First-principles data

double perovskite La2ZnRhO6, (010) surface plane, t_film = 11.3 Å by SOGGA -> density of states within about 0.2 eV of the Fermi energy 0.493 states/eV per atom, spin polarization near E_F -70.10 %, maximum spin magnetic moment on a single atom 0.581 μB
TiNb4 [C2/m] by hybrid DFT (HSE06) -> density of states within about 0.2 eV of the Fermi energy 1.122 states/eV per atom